Computed values

β-Si₃N₄(0001) surface terminated with 6.0 OH nm⁻² and 6.0 NH nm⁻², (cyclopentadienyl)trimethoxohafnium adsorbed, 1.50 nm² supercell by HSE06-D3(BJ)//r²SCAN+rVV10 (remark: not checked against measurements; the slab has a lower form) => molecular adsorption energy (negative if bound) -1.21 eV
amorphous SiO₂ with 4.1×10¹⁴ OH/cm², bis(ethylcyclopentadienyl)ruthenium adsorbed on a full inhibitor layer of methanesulfonic acid (bound by MeSO3H + OH* → CH3SO3* + H2O; 3.4 per nm²), 1.45 nm² supercell by rev-vdW-DF2//r²SCAN+rVV10 (remark: not checked against measurements; one patch of a glass that a learned potential made; the slab has a lower form) => molecular adsorption energy (negative if bound) -0.69 eV
bare Ru(0001) surface, (cyclopentadienyl)trimethoxohafnium adsorbed on a full inhibitor layer of (dimethylamino)trimethylsilane (bound by SiMe3(NMe2) → SiC5H14N* + ½ H2; 1.9 per nm²), 1.57 nm² supercell by rev-vdW-DF2//r²SCAN+rVV10 (remark: not checked against measurements) => molecular adsorption energy (negative if bound) -0.21 eV
bare W(110) surface, MoO2Cl2 adsorbed on a full inhibitor layer of (dimethylamino)trimethylsilane (bound by SiMe3(NMe2) → SiC5H14N* + ½ H2; 2.0 per nm²), less one molecule per cell,, 1.48 nm² supercell by r²SCAN+rVV10 (remark: not checked against measurements; the adsorbed precursor has a lower state, perhaps behind a barrier) => molecular adsorption energy (negative if bound) -5.13 eV
bare TiN(100), tetrakis(dimethylamido)hafnium adsorbed on a full inhibitor layer of acetic acid (bound by AcOH → C2H3O2* + ½ H2; 5.6 per nm²), 1.78 nm² cell by rev-vdW-DF2//r²SCAN+rVV10 (remark: not checked against measurements; its electronic state is in doubt) => molecular adsorption energy (negative if bound) -0.42 eV
amorphous HfO₂ with 6.7×10¹⁴ OH/cm², H2O adsorbed on a full inhibitor layer of (diethylamino)trimethylsilane (bound by SiMe3(NEt2) + H* → SiC3H9* + C4H11N; 2.5 per nm²), 1.19 nm² supercell by HSE06-D3(BJ)//r²SCAN+rVV10 (remark: r2SCAN+rVV10 missed its lab check on layers' densities and losses; one patch of a glass that a learned potential made) => molecular adsorption energy (negative if bound) -0.78 eV
amorphous Al₂O₃ with 7.2×10¹⁴ OH/cm², MoO2Cl2 adsorbed on a full inhibitor layer of butanoic acid (bound by nPrCOOH + OH* → C4H7O2* + H2O; 4.5 per nm²), 1.11 nm² supercell by optB88-vdW//r²SCAN+rVV10 (remark: not checked against measurements; one patch of a glass that a learned potential made; the slab has a lower form) => molecular adsorption energy (negative if bound) -0.60 eV
bare Mo(110) surface, H2O adsorbed on a full inhibitor layer of aniline (bound by aniline → C6H6N* + ½ H2; 2.6 per nm²), 1.54 nm² supercell by RPBE//r²SCAN+rVV10 (remark: r2SCAN+rVV10 missed its lab check on layers' densities and losses) => molecular adsorption energy (negative if bound) -0.01 eV